Crystal  Space group  System  Method  DOS within ~0.4 eV of EF [states/eV per atom]  Spin polarisation near the Fermi level [%]  Total magnetic moment per cell [μ_B]  Largest local magnetic moment (spin contribution) [μ_B]
Ti3CrC4  R-3m  neutral titanium vacancy defect (Vac_{Ti}) (site 2 of 2), supercell of 32 atoms  r2SCAN  0.350  30.46  5.668  1.758